First-principles data

a Ge3≡Ge• dangling bond near the GeO₂/Ge(001) interface (1.5 Å into the Ge from interface 2, total charge 0, reaction: Ge• + H2O → Ge-OH + H) was studied in RPBE (remark: one path at one site in one model; the end is hardly a minimum; not checked against measurements), where its energy of the final state relative to the neutral dangling bond alone and H2O in the gas equals 2.29 eV.